DFT results

Pb3 Se2 Sn3 Te4 (C2/m, no. 12), under biaxial strain of +3% in the (010) plane, other dimensions fixed | DFT-r2SCAN | calculated smallest direct gap: 0.505 eV
Al2 B1 In1 N4 (P4̄2m, no. 111) | DD-PBE0 | calculated smallest direct gap: 3.395 eV
Ca₂LaNbO₆ (calcium lanthanum niobium oxide) (R3, no. 146), pressurized to 4 GPa | mBJ | calculated smallest direct gap: 4.657 eV
ZrRuCl6 (P31m) | DD-r2SCANH | calculated smallest direct gap: 3.985 eV
ZnIn₂HfO₆ (zinc indium hafnium oxide) (R3, no. 146), at the lattice parameters of ZnIn₂GeO₆ | DFT-HSE06 | calculated smallest direct gap: 4.489 eV
F4 O2 Rb2 Te1 (I4/m, no. 87) | DFT-HSE06 | calculated smallest direct gap: 5.416 eV
AgCuAl₂O₄ (silver copper aluminum oxide) (P6̄m2, no. 187), biaxially strained by -1% in the (0001) plane | r2SCAN0 | calculated smallest direct gap: 4.356 eV
InGaAl2N4 (I-42m), +2.4% biaxial strain in the (001) plane, other dimensions held | evGW0@r2SCAN | calculated smallest direct gap: 3.040 eV
2H-YCuO2 (P63/mmc) | QSGW | calculated smallest direct gap: 5.290 eV
hexagonal GeO₂, uniaxial strain ∥ [11̄00]: +0.8% | DFT-HSE06 | calculated smallest direct gap: 5.524 eV [expt.: unstrained GeO2 (hexagonal, quartz type, P3121): band gap 6.6 eV]
CsK₃H₄ (cesium potassium hydride) (I4/mmm, no. 139) | DFT-HSE06 | calculated smallest direct gap: 3.515 eV
Cl4 Si1 (I4̄2m, no. 121) | r2SCAN+D3(BJ) | calculated smallest direct gap: 6.557 eV
TaNbP2O10 (Amm2) | N12 | calculated smallest direct gap: 2.920 eV
Ge1 Hf1 O4 (Pmn2₁, no. 31), at the lattice parameters of HfZrO₄ | DFT-HSE06 | calculated smallest direct gap: 2.830 eV
KRbAg₂O₄ (potassium rubidium silver oxide) (Amm2, no. 38), pressurized to 7.5 GPa | WC | calculated smallest direct gap: 1.177 eV
Pb₂AlTaO₆ (lead aluminum tantalum oxide) (R3̄, no. 148) | DFT-HSE06 | calculated smallest direct gap: 3.752 eV | hole mass (harmonic mean over directions): 0.435 m_e | shear modulus (Hill average): 99.76 GPa | Young's modulus (Hill average): 254.9 GPa | elastic constant C11: 335.6 GPa | elastic constant C12: 125.9 GPa